Computed values

Q: What does r2SCAN+rVV10 give for the tetragonal Cu2CdSiTe4(110)/hexagonal MoSe2(0001) interface?
A: The work of interfacial separation is 0.233 J/m^2, the minimum distance across the interface d_min is 2.44 Å and the interface dipole potential is 0.392 eV.

Task: estimate the r2SCAN+rVV10 result for the orthorhombic SiSe2(100)/orthorhombic AlGaN2(100) [wurtzite (11-20)] interface.
Answer: work of interfacial separation 0.328 J/m^2, minimum distance across the interface d_min 2.65 Å and interface dipole potential -0.663 eV

Task: estimate the r2SCAN+rVV10 result for the trigonal Mg4Ta2O9(0001)/hexagonal MgTe(10-10) interface.
Answer: work of interfacial separation 1.07 J/m^2, minimum distance across the interface d_min 2.06 Å and interface dipole potential -3.23 eV

Q: What does r2SCAN+rVV10 give for the orthorhombic V3B4(110)/fcc Cu(111) interface?
A: The work of interfacial separation is 3.81 J/m^2, the minimum distance across the interface d_min is 2.21 Å and the contact potential difference Φ(V3B4) − Φ(Cu) is -0.208 eV.

Q: What does r2SCAN+rVV10 give for the cubic MgAu(111)/monoclinic Co2Al9(101) interface?
A: The work of interfacial separation is 2.47 J/m^2, the minimum distance across the interface d_min is 2.42 Å and the contact potential difference Φ(MgAu) − Φ(Co2Al9) is 0.0858 eV.

Q: What does r2SCAN+rVV10 give for F-43m CdSe(110) on Fm-3m K2S(110)?
A: The work of interfacial separation is 0.630 J/m^2, the minimum distance across the interface d_min is 2.52 Å and the interface dipole potential is 2.09 eV.

Q: What does r2SCAN+rVV10 give for the PbFCl-type NdOCl(001)/cubic Si(110) interface, fit 2?
A: The work of interfacial separation is 0.185 J/m^2, the minimum distance across the interface d_min is 3.23 Å and the interface dipole potential is -0.216 eV.

Q: What does r2SCAN+rVV10 give for the orthorhombic Sc2Se3(001)/cubic Ge(110) interface?
A: The work of interfacial separation is 1.11 J/m^2, the minimum distance across the interface d_min is 2.51 Å and the interface dipole potential is -0.449 eV.

Q: What does r2SCAN+rVV10 give for the hexagonal Co(10-10)/tetragonal PaAs2(001) interface?
A: The work of interfacial separation is 2.82 J/m^2, the minimum distance across the interface d_min is 2.30 Å and the contact potential difference Φ(Co) − Φ(PaAs2) is 0.209 eV.

Q: What does r2SCAN+rVV10 give for the body-centered tetragonal In(101)/fcc Ac(111) interface, fit 3?
A: The work of interfacial separation is 1.74 J/m^2, the minimum distance across the interface d_min is 3.31 Å and the contact potential difference Φ(In) − Φ(Ac) is 0.903 eV.

Task: estimate the r2SCAN+rVV10 result for Pm-3m PrCd(110) on P63/mmc CuScO2(11-20) (remark: this method failed a lab check: work of separation).
Answer: work of interfacial separation 1.78 J/m^2

Q: What does r2SCAN+rVV10 give for the tetragonal Nb5Se4(110)/bcc W(100) interface, fit 2?
A: The work of interfacial separation is 2.63 J/m^2, the minimum distance across the interface d_min is 2.45 Å and the contact potential difference Φ(Nb5Se4) − Φ(W) is -0.649 eV.